Simulation summary

A silicon–silicon defect pair (SiHf–SiHf) in ordered Hf0.5Zr0.5O2 (Pc) (polar orthorhombic phase, Hf and Zr in alternate (001) planes, charge -1, spin 1/2, about C1 symmetry, nucleus: Hf with 7 O at 2.04 to 2.33 Å, 3.53 Å from the atom with the most spin) was studied in r²SCAN on HSE06 geometries (remark: this charge is never the stable one), where its net spin on the atom (in its Voronoi cell) equals 0.010 electrons.
Within B3LYP-D4/C-PCM, the first intermediate (INT1) of the HF2⁻-induced Si-Si bond cleavage in Si(OH)3-SiF3 (silicon cluster model) in water (3 further explicit waters, etchant at 1 mol/L, associative path; at this point: adduct) is found to have a Si-Si distance (bond to the leaving group) of 2.414 Å, a Si-F distance (new bond) of 1.748 Å and an angle between the new bond and the bond to the leaving group of 179 degrees.
Within hybrid DFT (HSE06), a vacancy–hafnium defect pair (VGa–HfIn) in InGaZnO4 (P2/m) (with its cations ordered, on the In site with 6 O neighbours at a mean 2.19 Å, net spin 0 μB at charge +2 and 1 μB at charge +1, in a metastable form at charge +2 and +1) (remark: the same atoms are lower as another defect; the spin is unsure; may be a broken-symmetry spin state; the carrier changes its orbital on the way; from an extrapolated curve; such barriers missed their lab check, and real ones can be far lower) is found to have a classical capture barrier from the configuration-coordinate curves (hole capture at charge +1) of 0.02 eV.
A fluorine–fluorine defect pair (FO–FO) in rutile (TiO2) (charge +1, spin 1/2, about C1 symmetry, nucleus: Ti with 6 O at 1.86 to 2.03 Å, 2.87 Å from the atom with the most spin) was studied in DD-PBE0 on HSE06 geometries (remark: hardly checked against measurements for such a metal; this charge is never the stable one; much of the isotropic part may be the PAW potential's error; the orbital term is left out, and may be large), where its isotropic ⁴⁷Ti hyperfine coupling a equals 3.37 MHz.
A germanium–gallium defect pair (GeZr–GaZr) in monoclinic ZrO2 (in its lowest form at each charge) was studied in DD-r²SCAN (remark: its two charges lie on unlike sites or axes; not checked against measurements), where its transition level above valence band (-1/-3) equals 4.47 eV, its pressure coefficient of the transition level's height above the valence band (-1/-3) equals 44 meV/GPa and its pressure coefficient of the transition level's depth below the conduction band (-1/-3) equals -42 meV/GPa.
A random distribution of Si on the Al sublattice of CuAl2 (I4/mcm) (11.9 per 100 lattice sites, or 18% of the Al sites) was studied in LDA on PBEsol geometries, where its density of states at the Fermi level equals 0.28 states/(eV atom).
An O atom (bonded to 1 In and 2 Ga; 3.00 Å from the defect) at an O vacancy with one H 3.2 Å away (charge -1; as H on metal; the missing O was bonded to 1 In and 2 Ga; the metals nearest to the vacant site are In at 1.7 Å, Ga at 1.7 Å, Ga at 2.2 Å, Ga at 2.6 Å and Ga at 3.5 Å) in amorphous In-Ga-O with In:Ga = 1:1 was studied in DFT (r2SCAN) (remark: not checked against measurements; a learned potential made the glass; metals trap two of the electrons, and in HSE06 such forms are almost never as stable as charge +1; includes a lasting rearrangement of the glass; without the cell's charged background, about 0.2 eV higher per unit of positive charge; with the core hole its sign may differ), where its initial-state O 1s binding-energy shift (relative to its element's mean in the defect-free film) equals -0.56 eV and its initial-state O 1s binding-energy shift (relative to the same atom without the defect) equals -0.07 eV.
a lone Ti adatom at a square-microfaceted A step on Hf(0001) was studied in transition-state theory on RPBE with PBEsol's prefactor (remark: the same calculation in r2SCAN+rVV10 missed its lab check on barriers; the slab's magnetism may be an artefact), where its rate per path of hopping on the terrace (25 °C) equals 3.7e+10 s⁻¹ and its rate per path of hopping on the terrace (100 °C) equals 8.1e+10 s⁻¹.
wurtzite AlN with Be on 4.17% of the cation sites and Ti on 4.17% of the cation sites (stress-free, one quasi-random Al44Be2Ti2N48 cell, single domain) was studied in hybrid DFT (HSE06) (remark: not checked against measurements), where its elastic constant C11 equals 394 GPa, its elastic constant C12 equals 141 GPa, its elastic constant C13 equals 114 GPa, its elastic constant C33 equals 359 GPa and its elastic constant C44 equals 120 GPa.
Within RPBE//r²SCAN+rVV10, initially bare Cu2O(111), after adsorbing 2.4 HCl per nm² (1.24 nm² cell) (remark: a rebuilt layer, which a real surface needn't reach) is found to have a shift of the vacuum level from the unmodified surface (against the potential deep in the slab) of -0.18 eV.
A C atom (bonded to H and 2 O, and to O of the surface) of intact adsorbed HCOOH on hydroxyl-terminated hexagonal La2O3(0001) with a surface OH density of 10.0 nm⁻² (coverage 0.83 per nm²) was studied in r²SCAN ΔSCF on r²SCAN+rVV10 geometries (remark: its lab check passed, but had no case like this; one of several forms of this termination; the surface is metastable, as it has a lower form; at best metastable, as a reacted form is lower; a bond of the surface opens; a little less sure, as it converged slowly), where its core-level C 1s binding energy (from the vacuum level of the adsorbate-free surface, calibrated to one measured line) equals 292.70 eV.
Within HSE06 on r²SCAN geometries, an O atom (bonded to 2 In, 1 Ga and 1 Zn at 1.86 to 2.48 Å) in amorphous In-Ga-Zn-O (In:Ga:Zn = 5:1:6) (defect-free, quenched sample 7) (remark: such values missed their lab check; a learned potential made the glass) is found to have a quadrupole coupling C_Q of ¹⁷O of 3.06 MHz.
Within HSE06 on r²SCAN geometries, a Ga atom (bonded to 4 O; 2.44 Å from the defect) at an O vacancy with one H 3.0 Å away (charge -1; as H on metal; the missing O was bonded to 2 Ga and 2 Zn; the metals nearest to the vacant site are Ga at 1.1 Å, Ga at 1.7 Å, Zn at 2.5 Å, Ga at 3.2 Å and Zn at 3.4 Å) in amorphous Ga-Zn-O with Ga:Zn = 2:1 (remark: such values missed their lab check; a learned potential made the glass; metals trap two of the electrons; includes a lasting rearrangement of the glass) is found to have a quadrupole coupling C_Q of ⁷¹Ga of 22.0 MHz.
A surface Hf atom (bonded to 6 O, and to O of the adsorbate; 1.8 Å below the adsorbate-free surface's top heavy atom) beside intact adsorbed tBuOH on hydroxylated monoclinic HfO2(-111) surface (2.3 terminal OH/nm², 2.3 bridging OH/nm²) (coverage 0.76 per nm²) was studied in HSE06 ΔSCF on r²SCAN+rVV10 geometries (remark: its lab check passed, but had no case like this; its calibration, in a metal, may not carry over; less sure for a transition metal in a compound), where its core-level Hf 4f7/2 binding energy (from the vacuum level of the adsorbate-free surface, calibrated to one measured line) equals 21.57 eV.
Within hybrid DFT (HSE06), an interstitial argon atom (Ar_i) in zinc-blende BN (with the pure elements as reservoirs) (remark: a lower state may be missing; not converged with the cell's size; not checked against measurements) is found to have a formation energy with Fermi level in mid gap of 24.91 eV, a most stable charge with Fermi level in mid gap of 1 e, a formation energy with Fermi level at valence band top (charge +2) of 19.46 eV, a formation energy with Fermi level at valence band top (charge +1) of 22.02 eV, a formation energy with Fermi level at valence band top (charge 0) of 25.09 eV and a formation energy with Fermi level at valence band top (charge -2) of 34.82 eV.
AlCl on the (001) face of Al/Cu-terminated η2-CuAl in the b < c < a setting was studied in optB88-vdW//rev-vdW-DF2 (remark: the same calculation in rev-vdW-DF2 missed its lab check on binding energies), where its harmonic free energy of adsorption at 10 Pa (200 °C) equals -0.71 eV, its harmonic free energy of adsorption at 10 Pa (300 °C) equals -0.47 eV and its harmonic free energy of adsorption at 10 Pa (400 °C) equals -0.23 eV.
Within harmonic transition-state theory on rev-vdW-DF2, Co(acac)* → Co* + acac* on the Co/Si-terminated CoSi2(110) surface (acac: acetylacetonate) (remark: this method missed its lab check on barriers; the barrier may be too low, as DFT didn't follow the whole path) is found to have a log10 of the forward rate constant in s⁻¹ (200 °C) of 5.2, a log10 of the forward rate constant in s⁻¹ (300 °C) of 6.5, a log10 of the forward rate constant in s⁻¹ (400 °C) of 7.3 and a log10 of the backward rate constant in s⁻¹ (300 °C, per site at unit coverages) of 0.7.
the reaction HCHO* → HCO* + H* on Ru(0001) precovered with 2.9 tmm per nm² (1.02 nm² cell, tmm: trimethylenemethane) was studied in r²SCAN+rVV10//rev-vdW-DF2 (remark: the same calculation in rev-vdW-DF2 missed its lab check on clean surfaces' barriers; an adsorbed state may be short-lived), where its reverse activation barrier from the separately adsorbed products equals 0.47 eV.
Within hybrid DFT (HSE06), interstitial oxygen close to the interface between Al2O3 and GaN(0001) (5.4 Å into the GaN from interface 2, the N face, (000-1), of GaN against Al2O3, bonded to 4 Ga at charge +2, bonded to 2 Ga + 1 N at charge 0) (remark: one site in one model; includes a wider rearrangement of the stack; the defect moves or rebonds away from this site; this method missed its lab check) is found to have a transition level above valence band of amorphous Al2O3 (+1/0) of 3.15 eV and a transition level below conduction band of amorphous Al2O3 (+1/0) of 2.28 eV.
Within optB88-vdW//rev-vdW-DF2, CH2CH2I adsorbed on the Rh(111) surface precovered with 5.0 × 10^14 I atoms/cm² (1.01 nm² cell) (remark: the same calculation in rev-vdW-DF2 missed its lab check on clean surfaces; an adsorbed state may be short-lived) is found to have a formation energy (against CH4(g), HI(g) and H2(g)) of 1.57 eV.
Within DFT (r2SCAN), gallium-doped Hf0.75Zr0.25O2, monoclinic P21/c polymorph, 12.5% cation-site substitution, 3.12% of O sites vacant as compensation (stress-free, one quasi-random Hf21Zr7Ga4O62 cell) (remark: not checked against measurements) is found to have a shortest edge of the pseudocubic cell of 5.117 Å, a middle edge of the pseudocubic cell of 5.125 Å and a longest edge of the pseudocubic cell of 5.331 Å.
Within HSE06 ΔSCF on r²SCAN+rVV10 geometries, a C atom (in C2H6In; bonded to 3 H and In; C-In 2.23 Å) of reacted InMe3 (split into C2H6In (on In and P) and CH3 (on P)) on clean InP(110) surface (coverage 0.68 per nm²) (remark: not checked against measurements; other products may be lower) is found to have a core-level C 1s binding-energy shift (relative to C bonded to 3 H and In in gaseous InMe3) of -1.21 eV.
An interstitial iodine atom (I_i) in HfN (Fm-3m) (I takes a site of N and pushes that atom out, under 1 bar of I2, if no compound forms) was studied in DFT (r2SCAN) (remark: not checked against measurements; the lowest interstitial has a host atom off its site, which may take a high barrier to reach; the small cell strains the interstitial, raising its energy), where its log10 of the solubility in I atoms per host atom (100 °C) equals -196.4, its log10 of the solubility in I atoms per host atom (400 °C) equals -110.8 and its log10 of the solubility in I atoms per host atom (800 °C) equals -71.1.
Within harmonic transition-state theory on RPBE//rev-vdW-DF2, the reaction SiH3CH3* → CH3* + SiH3* on Si-terminated C54-TiSi2(111) precovered with 1.7 C6H6 per nm² (1.82 nm² cell) (remark: an adsorbed state may be short-lived; the reactant is unbound in this method, so this means little) is found to have a log10 of the forward rate constant in s⁻¹ (200 °C) of 3.7, a log10 of the forward rate constant in s⁻¹ (300 °C) of 5.2 and a log10 of the forward rate constant in s⁻¹ (400 °C) of 6.2.
Within HSE06 on r²SCAN+rVV10 geometries, Ba/W co-substituted Pca2₁ ZrO2 (Ba on 3.12% of cation sites, W on 3.12% of cation sites) (stress-free, one quasi-random Zr30BaWO64 cell) (remark: not checked against measurements) is found to have a calculated band gap (counting any defect levels) of 3.75 eV.
Mn diffusion along the coincidence interface of Cu(111) with N-terminated wurtzite AlN(000-1) (matched at 13:9 surface cells, rotated by 13.9°, AlN strained by -2.2% and -2.2%) was studied in DFT (r2SCAN) (remark: this method missed its lab check; an idealized interface; may depend on the cell's width; the cell's two interfaces act on each other across the thin layer), where its energy of the Mn interstitial or interstitialcy above the most stable state of Mn there equals 0.32 eV.
N on O's site next to N on O's site in MgO (Fm-3m) (charge +2, spin 1, about D2h symmetry) was studied in r²SCAN on HSE06 geometries, where its net spin on all the Mg atoms equals 0.18 electrons, its net spin on all the N atoms equals 1.68 electrons and its net spin on all the O atoms equals 0.13 electrons.
Rhenium substituting for gallium (ReGa) in CuAu-type In0.5Ga0.5As (net spin 1 μB at charge +1 and 0 μB at charge 0) was studied in HISS (remark: such values missed their lab check), where its relaxation energy (charge +1, from the geometry of charge 0) equals 0.08 eV, its Huang Rhys factor (charge +1, from the geometry of charge 0) equals 4.0, its effective phonon energy (charge +1, along the +1/0 configuration coordinate) equals 19 meV, its relaxation energy (charge 0, from the geometry of charge +1) equals 0.08 eV, its Huang Rhys factor (charge 0, from the geometry of charge +1) equals 3.9 and its effective phonon energy (charge 0, along the +1/0 configuration coordinate) equals 20 meV.
An interstitial vanadium atom in zinc-blende Si0.5Ge0.5 (an ordered alloy, charge 0, spin 1/2, about C3v symmetry, nucleus: V with 4 Si at 2.42 to 2.53 Å and 6 Ge at 2.78 to 2.85 Å, part of the defect and with the most spin) was studied in r²SCAN on HSE06 geometries (remark: not checked against measurements; the ground state is unsure), where its quadrupole coupling eQVzz/h of ⁵¹V equals -1.59 MHz.
Within HSE06 on r²SCAN+rVV10 geometries, an AbC AbC-stacked parallel MgCl2-on-SnS2 heterobilayer (sites lettered from the bottom, anions in capitals, strained to a common lattice) (remark: not checked against measurements) is found to have a calculated band gap of 2.46 eV.
An O atom (bonded to 2 In, 1 Ga and 1 Zn; 2.93 Å from the defect) at interstitial H (charge -1; as a hydroxyl; nearest metals Ga at 2.3 Å, Ga at 2.3 Å, Ga at 2.7 Å, In at 2.8 Å and In at 2.9 Å) in amorphous In-Ga-Zn-O (In:Ga:Zn = 2:3:1) was studied in HSE06 on r²SCAN geometries (remark: such values missed their lab check; a learned potential made the glass; metals trap two of the electrons, and in HSE06 such forms are almost never as stable as charge +1), where its quadrupole coupling C_Q of ¹⁷O equals 2.72 MHz.
Within transition-state theory on r²SCAN+rVV10, an individual Mo adatom on Ta(110) at +1.5% (tensile) in-plane biaxial strain (remark: not checked against measurements) is found to have a rate per path of hopping in the easiest direction (25 °C) of 9.5 s⁻¹, a rate per path of hopping in the easiest direction (100 °C) of 1900 s⁻¹ and a rate per path of hopping in the easiest direction (250 °C) of 830000 s⁻¹.